Computed values

Compound & Space group & Case & Method & Remark & Result \\
\hline
WPt3Cu2 & P4/mmm & - & SevenNet-0 (machine-learned potential) & - & volume per atom 14.5 Å³ per atom \\
NbCoPb & F$\bar{4}$3m, No. 216 & - & MS2 & - & average electron effective mass 1.14 m₀ \\
HfRhSn & P$\bar{6}$2c, No. 190 & neutral antisite Sn on the Rh sublattice (9-fold site), 36-atom cell, μ$_i$ = μ$_i$(pure element) & r2SCAN-L & doubtful: it includes the strain energy of another functional's geometry & energy of formation 4.50 eV \\
Pt$_8$Ni & I4/mmm, No. 139 & - & r2SCAN+rVV10 & doubtful & magnetic moment per atom 0.31 μB per atom \\
ordered Hg$_{0.2}$Zn$_{0.8}$S$_{0.2}$Se$_{0.8}$ & R3m, No. 160 & P substitutional on Se (site 1 of 4), 1 of 12 replaced & HSE06 hybrid DFT & doubtful: the k-mesh, or the interpolation on it, may be too coarse & calculated largest energy gap near the Fermi level 1.284 eV \\
ordered Ba$_{0.5}$Sr$_{2.5}$InGaSn$_2$ & C2, No. 5 & - & DFT (PBEsol) & - & volume per atom 32.2 Å³ per atom \\
TiMoReS$_6$ & Cm, No. 8 & two-dimensional (2D) nanosheet, 1-layer slab & r2SCAN+rVV10 & - & vacuum work function 5.59 eV \\
YNi2SiP & I4mm & (100) surface, 3.9 Å film & PBEsol+DMFT & - & max. long-lived d moment (PM state) 0.038 μ_B; max. instantaneous d moment 0.978 μ_B; effective mass enhancement 1.127 \\
NaTlS2 & C2/m & - & PET-MAD-S 1.6 (machine-learned potential) & - & volume per atom 22.2 Å³ per atom \\
Ba$_2$Pd$_4$CuSn$_3$ & P$\bar{4}$m2, No. 115 & Sr substitutional on Ba, 1 of 8 replaced & GAM & doubtful: it includes the strain energy of another functional's geometry & ΔE$_{sub}$ 0.11 eV \\
Zr$_3$Ta$_2$Ge$_3$ & P6$_3$/mcm, No. 193 & neutral vacancy on the Zr sublattice, 32-atom cell, μ$_i$ = μ$_i$(pure element) & PET-MAD-S 1.6 (machine-learned potential) & - & energy of formation 3.06 eV \\
ordered FeIrMnAl$_{0.75}$Ga$_{0.25}$ & P$\bar{4}$3m, No. 215 & - & DFT (PBEsol) & - & magnetic moment per atom 1.46 μB per atom \\